DFT results

According to r2SCAN, NiAs-type TiS(0001) (half a plane of S termination above Ti) has an E_vac − EF of 4.98 eV.
At the r2SCAN level, CaCdSn(11-21) (P-62m, no. 189) (2 Sn termination above 2 Ca) shows an E_vac − EF of 4.15 eV.